Calculated properties

Y2W4Ni3C3 (C2/c) by r2SCAN meta-GGA => magnetisation 0.094 T, spin polarisation at Fermi level -3 %